Computed values

Compound & Case & Functional & Remark & Lattice thermal conductivity at 300 K (with only the defect's mass change) [W/(m K)] & Lattice thermal conductivity at 300 K (with only the defect's force-constant change) [W/(m K)] \\
\hline
4H-SiC & substitutional selenium on the carbon site, polytype 4H, site C_h, defect charge q = 0, defect conc. 1E20/cm3, directional avg. & r2SCAN + T-matrix and Boltzmann transport & this method missed its lab check & 192 & 272 \\